r²SCAN predicts that Bi2GeMnS6 (R3) has a magnetic moment of 0.00 μB per atom.